Formula & Symmetry & Method & Remark & Energy of mixing from PbZrO3 and PbHfO3 in the Cm structure [meV/atom] \\
\hline
Pb$_2$HfZrO$_6$ & P1, triclinic & HSE06 & doubtful: it includes the strain energy of another functional's geometry & -4.211 \\